First-principles data

With GGA-PBEsol, we obtain for Ta2WZrSi4 (space group No. 25) (remark: doubtful: it includes the strain energy of another functional's geometry) a heat of formation of -0.31 eV per atom. Calculations on rutile germanium dioxide (space group No. 136) (biaxially strained by +2% in the (001) plane, cell otherwise fixed) with HSE06@PBE yield a calculated E_gap of 2.60 eV. In experiments on unstrained GeO2 (rutile, P42/mnm), the band gap is 4.68 eV. With GGA-PBEsol, we obtain for Ru2Co3Au3 (space group P4mm) (+1% uniaxial strain along [100]) a net magnetization of 0.92 μB/atom. Calculations on a sheet of SnPtSe4 with r²SCAN yield an ionization energy of 5.78 eV. Calculations on KCsClI (space group No. 123) (external pressure of 2 GPa) with HSE06@PBE yield a calculated E_g (direct) of 5.059 eV. Calculations on ZrMo3C2N2 (space group No. 164) with GGA-PBEsol yield a cell volume per atom of 10.7 Å³ per atom. With rev-vdW-DF2, we obtain for In4Se3S (space group No. 156) a cell volume per atom of 29.1 Å³ per atom. With PET-OMat-S (machine-learned potential), we obtain for TiPtIr2Si4 (space group Pm) (at 10 GPa) a cell volume per atom of 14.4 Å³ per atom.